Simulation summary

Crystal	Case	Method	Remark	Result
an isolated pair of neutral Mn and Bi atoms	lowest electronic state found, relative to the separate atoms	scalar-relativistic ωB97M-V	not checked against measurements	two-body interaction energy at 0.8 Å separation 486.5 eV; two-body interaction energy at 0.9 Å separation 306.5 eV
Zr–Hg pair (neutral atoms, isolated)	lowest electronic state found, relative to the separated-atom limit	scalar-relativistic Hartree-Fock	not checked against measurements	two-body interaction energy at 0.35 Å separation 10777.3 eV; two-body interaction energy at 0.4 Å separation 7422.0 eV; two-body interaction energy at 0.45 Å separation 5194.4 eV; two-body interaction energy at 0.5 Å separation 3696.0 eV; two-body interaction energy at 0.6 Å separation 2019.9 eV; two-body interaction energy at 0.7 Å separation 1184.4 eV
H–Pb pair (neutral atoms, isolated)	lowest electronic state found, relative to the separated-atom limit	scalar-relativistic PBE0	not checked against measurements	two-body interaction energy at 0.07 Å separation 8794.0 eV; two-body interaction energy at 0.1 Å separation 5002.0 eV; two-body interaction energy at 0.125 Å separation 3410.0 eV; two-body interaction energy at 0.15 Å separation 2428.4 eV; two-body interaction energy at 0.2 Å separation 1353.3 eV; two-body interaction energy at 0.25 Å separation 837.7 eV
an isolated pair of neutral B and Tc atoms	lowest electronic state found, relative to the separate atoms	scalar-relativistic ωB97M-V	not checked against measurements	two-body interaction energy at 0.9 Å separation 53.78 eV; two-body interaction energy at 1 Å separation 30.59 eV; two-body interaction energy at 1.1 Å separation 15.85 eV; two-body interaction energy at 1.2 Å separation 7.068 eV; two-body interaction energy at 1.3 Å separation 1.858 eV; two-body interaction energy at 1.4 Å separation -1.173 eV
P–Xe pair (neutral atoms, isolated)	lowest electronic state found, relative to the separated-atom limit	scalar-relativistic PBE0	not checked against measurements	two-body interaction energy at 3.25 Å separation 0.150 eV; two-body interaction energy at 3.5 Å separation 0.060 eV; two-body interaction energy at 3.75 Å separation 0.020 eV
an isolated pair of neutral Be and Ne atoms	lowest electronic state found, relative to the separate atoms	scalar-relativistic Hartree-Fock	not checked against measurements	two-body interaction energy at 2 Å separation 0.822 eV; two-body interaction energy at 2.2 Å separation 0.554 eV; two-body interaction energy at 2.4 Å separation 0.360 eV; two-body interaction energy at 2.6 Å separation 0.227 eV; two-body interaction energy at 2.8 Å separation 0.140 eV; two-body interaction energy at 3 Å separation 0.086 eV
K–As pair (neutral atoms, isolated)	lowest electronic state found, relative to the separated-atom limit	scalar-relativistic LDA	not checked against measurements	two-body interaction energy at 0.5 Å separation 1178.7 eV; two-body interaction energy at 0.6 Å separation 645.7 eV; two-body interaction energy at 0.7 Å separation 388.0 eV; two-body interaction energy at 0.8 Å separation 250.1 eV; two-body interaction energy at 0.9 Å separation 165.0 eV; two-body interaction energy at 1 Å separation 109.1 eV
B–Nb pair (neutral atoms, isolated)	lowest electronic state found, relative to the separated-atom limit	scalar-relativistic MP2	not checked against measurements	two-body interaction energy at 1.5 Å separation -1.363 eV; two-body interaction energy at 1.6 Å separation -2.495 eV
Zr–La pair (neutral atoms, isolated)	lowest electronic state found, relative to the separated-atom limit	scalar-relativistic ωB97M-V	not checked against measurements	two-body interaction energy at 0.8 Å separation 629.2 eV; two-body interaction energy at 0.9 Å separation 401.2 eV; two-body interaction energy at 1 Å separation 263.9 eV; two-body interaction energy at 1.1 Å separation 175.2 eV; two-body interaction energy at 1.2 Å separation 116.5 eV; two-body interaction energy at 1.3 Å separation 77.53 eV
an isolated pair of neutral Ge and La atoms	lowest electronic state found, relative to the separate atoms	scalar-relativistic ωB97M-V	not checked against measurements	two-body interaction energy at 0.7 Å separation 844.6 eV; two-body interaction energy at 0.8 Å separation 507.8 eV; two-body interaction energy at 0.9 Å separation 312.8 eV; two-body interaction energy at 1 Å separation 201.3 eV; two-body interaction energy at 1.1 Å separation 133.9 eV; two-body interaction energy at 1.2 Å separation 90.30 eV
an isolated pair of neutral He and O atoms	lowest electronic state found, relative to the separate atoms	scalar-relativistic r2SCAN	not checked against measurements	two-body interaction energy at 2 Å separation 0.129 eV; two-body interaction energy at 2.2 Å separation 0.054 eV; two-body interaction energy at 2.4 Å separation 0.022 eV
N–K pair (neutral atoms, isolated)	lowest electronic state found, relative to the separated-atom limit	scalar-relativistic ωB97M-V	not checked against measurements	two-body interaction energy at 0.8 Å separation 71.75 eV; two-body interaction energy at 0.9 Å separation 41.06 eV; two-body interaction energy at 1 Å separation 23.97 eV; two-body interaction energy at 1.1 Å separation 14.48 eV; two-body interaction energy at 1.2 Å separation 9.156 eV; two-body interaction energy at 1.3 Å separation 6.077 eV
an isolated pair of neutral Zn and Sn atoms	lowest electronic state found, relative to the separate atoms	scalar-relativistic CCSD(T)	not checked against measurements	two-body interaction energy at 2.4 Å separation -0.388 eV
Ca–Cr pair (neutral atoms, isolated)	lowest electronic state found, relative to the separated-atom limit	scalar-relativistic ωB97M-V	not checked against measurements	two-body interaction energy at 0.5 Å separation 938.5 eV; two-body interaction energy at 0.6 Å separation 537.7 eV; two-body interaction energy at 0.7 Å separation 296.4 eV; two-body interaction energy at 0.8 Å separation 172.6 eV; two-body interaction energy at 0.9 Å separation 110.4 eV; two-body interaction energy at 1 Å separation 71.07 eV
H–Pd pair (neutral atoms, isolated)	lowest electronic state found, relative to the separated-atom limit	scalar-relativistic LDA	not checked against measurements	two-body interaction energy at 0.6 Å separation 55.43 eV; two-body interaction energy at 0.7 Å separation 29.75 eV; two-body interaction energy at 0.8 Å separation 15.65 eV; two-body interaction energy at 0.9 Å separation 7.573 eV; two-body interaction energy at 1 Å separation 2.816 eV; two-body interaction energy at 1.1 Å separation 0.004 eV
Mn–Re pair (neutral atoms, isolated)	lowest electronic state found, relative to the separated-atom limit	scalar-relativistic MP2	not checked against measurements	two-body interaction energy at 0.3 Å separation 10310.7 eV; two-body interaction energy at 0.35 Å separation 6849.1 eV
Mo–Bi pair (neutral atoms, isolated)	lowest electronic state found, relative to the separated-atom limit	scalar-relativistic ωB97M-V	not checked against measurements	two-body interaction energy at 0.4 Å separation 7927.5 eV; two-body interaction energy at 0.45 Å separation 5545.5 eV; two-body interaction energy at 0.5 Å separation 3988.7 eV; two-body interaction energy at 0.6 Å separation 2216.6 eV; two-body interaction energy at 0.7 Å separation 1294.9 eV; two-body interaction energy at 0.8 Å separation 771.7 eV
V–Co pair (neutral atoms, isolated)	lowest electronic state found, relative to the separated-atom limit	scalar-relativistic MP2	not checked against measurements; less sure, as one determinant describes the pair poorly; far from CCSD(T), as second order isn't enough	two-body interaction energy at 1.3 Å separation 1.498 eV; two-body interaction energy at 1.4 Å separation -3.577 eV; two-body interaction energy at 1.6 Å separation -9.698 eV
Cr–Zn pair (neutral atoms, isolated)	lowest electronic state found, relative to the separated-atom limit	scalar-relativistic ωB97M-V	not checked against measurements	two-body interaction energy at 0.25 Å separation 7777.9 eV; two-body interaction energy at 0.3 Å separation 5032.2 eV; two-body interaction energy at 0.35 Å separation 3441.2 eV; two-body interaction energy at 0.4 Å separation 2443.1 eV; two-body interaction energy at 0.45 Å separation 1689.4 eV; two-body interaction energy at 0.5 Å separation 1186.6 eV
P–Ag pair (neutral atoms, isolated)	lowest electronic state found, relative to the separated-atom limit	scalar-relativistic r2SCAN	not checked against measurements	two-body interaction energy at 0.6 Å separation 747.3 eV; two-body interaction energy at 0.7 Å separation 457.6 eV; two-body interaction energy at 0.8 Å separation 283.2 eV; two-body interaction energy at 0.9 Å separation 170.9 eV; two-body interaction energy at 1 Å separation 104.1 eV; two-body interaction energy at 1.1 Å separation 64.48 eV
Be–Ge pair (neutral atoms, isolated)	lowest electronic state found, relative to the separated-atom limit	scalar-relativistic Hartree-Fock	not checked against measurements	two-body interaction energy at 0.1 Å separation 8996.8 eV; two-body interaction energy at 0.125 Å separation 6251.7 eV; two-body interaction energy at 0.15 Å separation 4531.0 eV; two-body interaction energy at 0.2 Å separation 2574.5 eV; two-body interaction energy at 0.25 Å separation 1588.4 eV; two-body interaction energy at 0.3 Å separation 1052.0 eV
an isolated pair of neutral Ga and Tc atoms	lowest electronic state found, relative to the separate atoms	scalar-relativistic PBE0	not checked against measurements	two-body interaction energy at 2.2 Å separation -1.749 eV
an isolated pair of neutral K and Re atoms	lowest electronic state found, relative to the separate atoms	scalar-relativistic MP2	not checked against measurements; lacks spin-orbit coupling, which matters here; less sure, as one determinant describes the pair poorly	two-body interaction energy at 2.4 Å separation 1.514 eV; two-body interaction energy at 2.6 Å separation 1.059 eV; two-body interaction energy at 2.8 Å separation 0.481 eV
Nb–Sn pair (neutral atoms, isolated)	lowest electronic state found, relative to the separated-atom limit	scalar-relativistic CCSD(T)	not checked against measurements	two-body interaction energy at 1.8 Å separation 7.872 eV; two-body interaction energy at 2 Å separation 1.784 eV; two-body interaction energy at 2.2 Å separation -0.766 eV; two-body interaction energy at 2.4 Å separation -1.661 eV